DFT results

formula & symmetry & case & functional & remark & result \\
\hline
rhombohedral MgB$_2$GeO$_6$ & R$\bar{3}$ & 8 GPa & HSE & - & calculated band-gap energy 6.86 eV \\
tetragonal LaPtPb$_2$ & P4/nmm & - & SevenNet-0 (machine-learned potential) & doubtful: it relaxed to a cell whose proportions differ from the given one's by over 8% & V/N 27.5 Å³/atom \\
monoclinic Ta$_2$Ru & C2/m & - & HSE & - & average DOS within approximately ±0.2 eV of the Fermi level 0.490 states/eV per atom \\
H4PbNCl3 & R3 & - & r2SCAN+rVV10 & - & V/N 19.1 Å³/atom \\